Calculations on magnesium-doped tetragonal ZrO2 (space group P42/nmc) with Mg on 6.25% of its cation sites and compensating vacancies on 3.12% of its O sites (clamped to the polar phase's (001) plane at +2% biaxial strain, in its own lowest orientation, one quasi-random Zr30Mg2O62 cell) with r²SCAN+rVV10 (remark: the tetragonal cell is distorted, and is tetragonal only on average; the cell is held, and may deform if free) yield a Born effective charge Z* of Mg (average) of 2.25 e, a Born effective charge Z* of Zr (average) of 5.30 e and a Born effective charge Z* of O (average) of -2.64 e.

Calculations on Mg-substituted m-phase Hf0.5Zr0.5O2 (P21/c) with a Mg cation fraction of 3.12% and a compensating O-vacancy fraction of 1.56% (clamped to the polar phase's (001) plane at 0% biaxial strain, in its own lowest orientation, one quasi-random Zr16Hf15MgO63 cell) with r²SCAN+rVV10 yield a Born effective charge Z* of Mg (average) of 2.26 e, a Born effective charge Z* of Hf (average) of 5.14 e, a Born effective charge Z* of Zr (average) of 5.23 e and a Born effective charge Z* of O (average) of -2.59 e.

With r²SCAN+rVV10, we obtain for Pca2₁ HfO2 with 3.12% Mg on cation sites, compensated by vacancies on 1.56% of O sites ((111) film at +2% biaxial strain, one quasi-random Hf31MgO63 cell) a Born effective charge Z* of Mg (average) of 2.26 e, a Born effective charge Z* of Hf (average) of 5.16 e and a Born effective charge Z* of O (average) of -2.58 e.

With r²SCAN+rVV10, we obtain for wurtzite Al0.67Sc0.33N co-doped with Mg (4.17% of cation sites) and Ti (4.17% of cation sites) (stress-free, one quasi-random Al28Sc16Ti2Mg2N48 cell) an average Born effective charge of Mg perpendicular to the c axis of 1.84 e, a mean Z*zz of Mg (z ∥ c) of 1.98 e, an average Born effective charge of N perpendicular to the c axis of -2.78 e and a mean Z*zz of N (z ∥ c) of -2.97 e.